{"formula": "Sr2Hf3S8", "sg": "C2/m", "xc": "r2SCAN", "total magnetic moment per atom [μB per atom]": 0.00}
{"formula": "Sc3SbTe2", "sg": "R-3m", "xc": "r2SCAN", "total magnetic moment per atom [μB per atom]": 0.00}
{"formula": "cubic PrMg", "sg": "Pm-3m, no. 221", "xc": "r2SCAN", "remark": "4f moments left out", "total magnetic moment per atom [μB per atom]": 0.00}
{"formula": "Mn3Al2Si3O12 garnet", "xc": "r²SCAN+U", "remark": "the magnetic order is undecided", "total magnetic moment per atom [μB per atom]": 0.00}
{"formula": "trigonal Mn3Nb6O11", "sg": "P-3m1, no. 164", "xc": "r2SCAN", "remark": "the magnetic order is undecided", "total magnetic moment per atom [μB per atom]": 0.25}
{"formula": "orthorhombic Ba4Cu", "sg": "Cmce, no. 64", "xc": "r2SCAN", "total magnetic moment per atom [μB per atom]": 0.12}
{"formula": "Lu3Rh2Cd", "sg": "P4/mmm", "xc": "r²SCAN+rVV10", "total magnetic moment per atom [μB per atom]": 0.00}
{"formula": "CaNbO3", "sg": "Pnma", "xc": "r2SCAN", "total magnetic moment per atom [μB per atom]": 0.00}
{"formula": "SrB2S4", "sg": "R-3", "xc": "r2SCAN", "total magnetic moment per atom [μB per atom]": 0.00}
{"formula": "tetragonal Ga8Ge", "sg": "I4/mmm, no. 139", "xc": "r2SCAN", "total magnetic moment per atom [μB per atom]": 0.00}
{"formula": "orthorhombic Tb2Ni2Zn", "sg": "Immm, no. 71", "xc": "PBEsol", "remark": "4f moments left out", "total magnetic moment per atom [μB per atom]": 0.00}
{"formula": "BiInS2", "sg": "R-3m", "xc": "HSE06", "total magnetic moment per atom [μB per atom]": 0.00}